We ran r2SCAN-L on PtPd2 in Cmcm and found that its volume is 15.4 Å³/atom.

We ran HSE06 on Cs4PI in R-3m, no. 166 and found that its elastic constant C13 is 4.85 GPa, its elastic constant C33 is 10.52 GPa, its elastic constant C44 is 3.83 GPa, its Poisson's ratio (Hill average) is 0.304, its longitudinal speed of sound in a polycrystal is 1.905 km/s and its transverse speed of sound in a polycrystal is 1.012 km/s.

When Cd6S5Se in P3m1, no. 156 is calculated with PBEsol (remark: doubtful), the static dielectric constant is 10.1.

When BaLa2O2 in I4/mmm, no. 139 (cell parameters taken from BaY2O2) is calculated with LDA, the calculated band gap is 0.00 eV.

When matlockite-type PbFI is calculated with r2SCAN+SOC, the formation energy is -1.64 eV/atom.

When Hf2CuIr in Fm-3m, no. 225 is calculated with PBEsol, the bulk modulus is 184 GPa.

When RbZn4P2Bi in R-3m, no. 166 is calculated with optB86b-vdW, the density of states within about 0.2 eV of the Fermi level is 0.164 states/eV per atom.

When La2Au4ZnCd3 in C222, no. 21 is calculated with r2SCAN, the formation energy is -0.60 eV/atom.